First-principles data

- ordinary Si-O bond near the interface of SiO<sub>2</sub> with 4H-SiC(11-20), 0.2 Å into the 4H-SiC from interface 1, total charge 0, reaction: Si-O + H2O → Si-OH + H-O: r2SCAN+rVV10 + transition-state theory with a kT/h prefactor (remark: one path at one site in one model; may include a change elsewhere in the stack; the products have a lower arrangement; not checked against measurements) log10 of the backward rate constant in s⁻¹, including ZPE correction, at 125 °C -5.3, log10 of the backward rate constant in s⁻¹, including ZPE correction, at 400 °C 2.4
- Si dangling bond back-bonded to three O atoms near the SiO<sub>2</sub>/Si(001) interface, 3.1 Å into the amorphous SiO2 from interface 1, total charge 0, reaction: Si• + H2O → Si-OH + H: HSE06 + transition-state theory with a kT/h prefactor (remark: one path at one site in one model; the bonds that change differ from those named; the released atom ends up bonded, not free; not checked against measurements) log10 of the backward rate constant in s⁻¹, including ZPE correction, at 125 °C -6.1, log10 of the backward rate constant in s⁻¹, including ZPE correction, at 400 °C 1.9